compound, space group, system, functional, result
Ge9Si, R3m, -2.4% biaxial strain in the (0001) plane, LDA, atomic volume 20.7 Å3/atom
SnHfZn2O6, R3, -, MACE-MPA-0 (machine-learned potential), arithmetic mean of the Voigt and Reuss shear moduli 78.88 GPa; Young's modulus E in the Hill approximation 197.1 GPa; second-order elastic constant C11 277.2 GPa; second-order elastic constant C12 107.5 GPa; second-order elastic constant C13 70.36 GPa; second-order elastic constant C33 173.9 GPa